DFT results

crystal	space group	system	theory	remark	result
gas-phase reaction Hf(CH3)2Cp2 + HOSiH2OSiH2OH → Hf(OSiH2OSiH2OH)(CH3)2Cp + CpH	-	second reactant: a molecular model of a pair of neighbouring silanols; surface modeled: silica	ωB97M-V//ωB97X-D3(BJ)	not checked against measurements; the new group bends back onto the metal, which a surface may not allow	ΔH of reaction at 298 K -21.1 kJ mol⁻¹; reaction free energy ΔG at 100 °C and 1 bar -18.1 kJ mol⁻¹; reaction free energy ΔG at 200 °C and 1 bar -17.1 kJ mol⁻¹; reaction free energy ΔG at 300 °C and 1 bar -15.9 kJ mol⁻¹; reaction free energy ΔG at 400 °C and 1 bar -14.7 kJ mol⁻¹
the gas-phase dissociation MgMe(OH) → MgMe + OH	-	-	PBE0-D3(BJ)//ωB97X-D3(BJ)	not checked against measurements	bond cleavage energy at 0 K 4.48 eV
monoclinic HfO2, space group P21/c, doped with barium (3.12% of cation sites) and containing 1.56% compensating oxygen vacancies	-	on a (001) polar-phase template at +3% epitaxial strain, in its own energetically favored orientation, one Hf31BaO63 quasirandom configuration	r2SCAN+rVV10	-	mass density 9.878 g/cc; effective infrared-active mode frequency 329 cm-1
gas-phase reaction SbH3 → SbH2 + H	-	-	r2SCAN-D4//PBE0-D3(BJ)	-	BDE_298 270.4 kJ mol⁻¹
amorphous Al2O3 with 7.2 OH per nm²	-	reaction C2H2N3* + H* → triazole at a full inhibitor layer of 1,2,4-triazole (bound by triazole + OH* → C2H2N3* + H2O; 2.7 per nm²), 1.11 nm² cell	transition-state theory on rev-vdW-DF2//r2SCAN+rVV10	r2SCAN+rVV10 missed its lab check on layers' densities and losses; one patch of a glass that a learned potential made; the slab has a lower form; with estimated vibrations	log10(net TOF / s⁻¹) at 150 °C, without competing reactions -12.9; log10(net TOF / s⁻¹) at 250 °C, without competing reactions -7.5; log10(net TOF / s⁻¹) at 350 °C, without competing reactions -4.1; log10(net TOF / s⁻¹) at 450 °C, without competing reactions -1.6
aqueous cleavage of the Si-Si bond of Si(SiH3)(NH2)(OH)-SiH3 (a cluster model of silicon with nitrogen) by OH⁻	-	extra explicit waters: 3, etchant: 1 M, mechanism: associative	LC-ωPBE-D3(BJ)/SMD//B3LYP-D4	this method missed its lab check	G(reactant complex) − G(separated reactants) at 25 °C -3.0 kJ mol⁻¹; free energy of the Si–O bond-forming transition state TS1 relative to the isolated reactants at 25 °C 47.6 kJ mol⁻¹; ΔG of the first intermediate (adduct) vs. separated reactants at 25 °C 23.6 kJ mol⁻¹; Gibbs free energy of TS2 (Si–Si bond cleavage) relative to the separated reactants at 25 °C 33.4 kJ mol⁻¹; G(INT2) − G(separated reactants) at 25 °C (bond broken, new group on the center) 7.0 kJ mol⁻¹; free energy of the third activated complex (H transfer) relative to the sum of the individual reactant free energies at 25 °C 11.0 kJ mol⁻¹
gas-phase dissociative ionization e⁻ + WF5(OtBu) → WF5⁺ + OtBu + 2 e⁻	-	-	r2SCAN-D4//ωB97X-D3(BJ)	not checked against measurements	thermochemical threshold Eth(0 K) 12.99 eV
thin melt-quenched TiN film on fcc Cu(100)	-	layer areal density 45 atoms/nm², average of 2 samples, 102 Å² in-plane cell	r2SCAN + Boltzmann transport	this method missed its lab check; a learned potential made the layer; so thin a layer can crystallize, which makes the result depend on the cell	drift-momentum loss fraction 1 − p on electron scattering (specular = 0) 0.963; Δρ·d per surface, thick-film limit 10.99 μΩ cm nm
polar o-ZrO2 co-doped on the cation sublattice with Ba (3.12%) and Nb (6.25%)	-	σ = 0, single SQS configuration, Zr29Nb2BaO64	LDA	-	tr(ε^S)/3 (static, relative) 26.4; long-axis (a) static dielectric constant, strain-clamped 23.0; εb at fixed strain (static) 29.3; εc at fixed strain (static, polar axis) 26.8
cubic BN	-	interstitial O, μi = μi(pure element) for every species	HSE06	a lower state may be missing; not checked against measurements	E_form (EF at midgap) 6.39 eV; most stable charge state with the Fermi level at midgap 0.00 e; formation energy (charge +1, Fermi level at VBM) 5.02 eV; formation energy (charge 0, Fermi level at VBM) 6.39 eV; formation energy (charge -2, Fermi level at VBM) 17.64 eV
α-quartz SiO2(0001) with a geminal silanol density of 9.7 nm⁻²	-	etch step (*O)2SiF2 + CH2F2(g) → (*O)SiF3 + *OCH2F (CH2F2 breaking the Si-O back bond), simulation cell of 1.44 nm²	r2SCAN+rVV10	charges from the smooth valence density	net charge of the gas-derived atoms at the transition state from Bader analysis -0.12 e; net charge of the gas-derived atoms from Bader analysis of the adsorbed product state -0.26 e
Si36O75H6 model of amorphous SiO2 with a 1:6 OH-to-Si ratio	-	one H2O molecule, at the bottleneck of one simulation cell, centered 2.34 Å from the nearest atom of the unperturbed glass, shortest guest–host contact H···O 2.34 Å	PBE0-D3(BJ) on r2SCAN+rVV10 geometries	not checked against measurements; the glass is a bond-switching model; a lower path may be missing	activation energy of permeability (peak of the lowest-barrier path across the glass, gas-phase reference) -0.14 eV; Ea for diffusion (highest transition state on the easiest route through the glass vs. the most stable site) 0.57 eV
ferroelectric orthorhombic O2Zr	-	substitutional Pb on the Zr site, μi = μi(pure element) for every species	rev-vdW-DF2 with HSE06 band edges	not checked against measurements	E_form (EF at midgap) 8.36 eV; most stable charge state with the Fermi level at midgap 0.00 e
H interstitial in 2:3:1 (In:Ga:Zn) amorphous In-Ga-Zn oxide	-	sample #4, 174 atoms	HISS + transition-state theory with r2SCAN prefactors	a learned potential made the glass; the activation energy is too high, to judge by measurements	activation energy of the defect's diffusivity at charge +1, 100 to 400 °C 1.50 eV; log10 of the diffusion pre-exponential factor D0 in cm²/s, charge state +1, 100 to 400 °C -1.4
clean Ge(001)-2×1, strained by −3.0% in its plane	-	reaction Si2H6(g) → Si2H5* + H* (dissociative adsorption) at the two atoms of one dimer (bare Ge and bare Ge), 2.41 nm² cell	HSE06-D3(BJ)//r2SCAN+rVV10	r2SCAN+rVV10 missed its lab check on barriers	ΔE‡ (from the adsorbed state) 0.63 eV; transition state energy with respect to the isolated reactants -0.14 eV; reverse activation energy 1.79 eV; maximum uphill energy along the reaction pathway, from any state to any later one 0.63 eV
neutral complex [Ta(C4H4O5)(OH)3(H2O)] in water	-	distorted octahedral, singlet, ligand bound by 1 alcohol O and 1 carboxyl O, protonated at carboxyl O; ligand, in any protonation state: L-malate	ωB97M-V/SMD//B3LYP-D4 with no outer waters	-	IAO net charge q(Ta) 1.99 e; intrinsic atomic orbital charge on the L-malate ligand -1.04 e; average OH ligand charge (IAO) -0.38 e; IAO charge on the water ligand 0.18 e; IAO charge on the most positive H 0.443 e
Zn in place of one Mo atom 5.2 Å below the Mo(111) surface	-	-	rev-vdW-DF2	-	vertical position of Zn above the clean surface's outermost atoms -5.14 Å; off-centre displacement of the zinc atom 0.06 Å; Zn–Mo nearest-neighbour distance 2.70 Å; net charge on zinc (Bader partitioning) -0.17 e; maximum displacement of the host atoms 0.04 Å
fluorine interstitial (F_i) in low-density amorphous InGaZnO4, density 5.24 g/cc	-	fluoride site at q = -1, bond lengths F–Zn 2.21 Å, F–In 2.22 and 2.63 Å, Fermi level at the CBM, relative to ½F2	HISS	a learned potential made the glass; not checked against measurements; one site in one model	formation energy at charge -1 -3.98 eV
Si(100)-2×1:Cl, with a single Cl on every dimer atom	-	reaction Cl* + AsH3 → AsH2* + HCl, A = 1.18 nm² per cell	optB88-vdW//r2SCAN+rVV10	not checked against measurements; the gaseous product is hardly bound there	reaction energy with the products still adsorbed, referenced to the separated reactants 0.46 eV
NH2 precursor or gas species adsorbed on hydroxylated anatase TiO2(001), terminal OH site density 4.7/nm²	-	associative (non-dissociative) adsorption at 0.78 nm⁻²	HSE06-D3//r2SCAN+rVV10	not checked against measurements; the real surface's reconstruction is left out	adsorption energy, defined as E(adsorbate/surface) − E(surface) − E(free adsorbate) -0.62 eV
single Li adatom on freestanding monolayer graphene with a divacancy edged by 4 alternating N and O dopants	-	adatom at its binding site	r2SCAN+rVV10	-	Bader partial charge of lithium 0.89 e; Hirshfeld magnetic moment of Li 0.00 μ_B; total magnetization 0 μ_B; shortest lithium–nitrogen distance 1.90 Å; shortest lithium–oxygen distance 1.93 Å
Cu	Fm-3m	B-steps, running along a close-packed direction with triangular microfacets, on the (111) surface, obtained from the unreconstructed stepped (221) surface with single-layer steps and 7.3 Å terraces	r2SCAN+rVV10 on rescaled PBEsol geometries	such dipoles came out smaller than the few measured ones	dipole moment per step-edge period μ_step (positive for a work function decrease) 0.154 D
Ga2LiPt	Fm-3m	(111) surface orientation, in-plane transport direction orthogonal to [10-1], no grain boundaries, purely diffuse surface scattering	r2SCAN + a Boltzmann size-effect model	not checked against measurements; its bulk resistivity comes from a calculation that missed its lab check	resistivity at 295 K for a film thickness of 5 nm 22.6 μΩ-cm; resistivity at 295 K for a film thickness of 10 nm 16.4 μΩ-cm; resistivity at 295 K for a film thickness of 20 nm 13.3 μΩ-cm
gas-phase dissociative ionization e⁻ + Ni(CO)2(NCMe) → Ni(CO)(NCMe)⁺ + CO + 2 e⁻	-	NCMe: acetonitrile	B2GP-PLYP-D3(BJ)//ωB97X-D3(BJ)	not checked against measurements; the double hybrid and the other functionals disagree	thermochemical threshold Eth(0 K) 9.23 eV